Calculated properties

| formula | case | functional | remark | lowest-formation-energy charge state at the VBM of orthorhombic Hf$_{0.5}$Zr$_{0.5}$O$_{2}$ [e] | stable charge q for E$_{F}$ at the CBM of orthorhombic Hf$_{0.5}$Zr$_{0.5}$O$_{2}$ [e] |
|---|---|---|---|---|---|
| O vacancy with added F near the interface of orthorhombic Hf0.5Zr0.5O2(100) on amorphous SiO2 | 0.7 Å from interface 1, on the orthorhombic Hf$_{0.5}$Zr$_{0.5}$O$_{2}$ side | HSE06 | one site in one model; shallow levels aren't counted | 1 | -1 |